Simulation summary

| Formula | Case | Theory | Remark | s contribution to the local spin moment in the PAW sphere [electrons] | α minus β p-electron population in the atom's PAW sphere [electrons] | l = 2 spin population in the atom's PAW augmentation sphere [electrons] |
|---|---|---|---|---|---|---|
| InGaZnO4 in a low-density amorphous state at 5.53 g/cm³ | Ga atom (neighbours O at 1.85, 1.86, 1.93, 2.01 and 2.18 Å; nearest metal Zn at 2.77 Å; 3.26 Å from the defect) at interstitial H (charge 0; as H on metal; nearest metals Zn at 1.8 Å, Zn at 1.8 Å, Zn at 2.8 Å, Ga at 3.1 Å and Ga at 3.1 Å) | r2SCAN meta-GGA | a learned potential made the glass; the structure isn't a minimum in HSE06; this form is never the stable one in HSE06 | -0.002 | -0.002 | 0.002 |